Computed values

We ran DFT (PBEsol) on ScInAlGaN4 (Imma, orthorhombic) and found that its energy of mixing ΔE_mix (reference states: ScInAl2N4 and ScInGa2N4, both in space group Imma) is 0.871 meV atom⁻¹.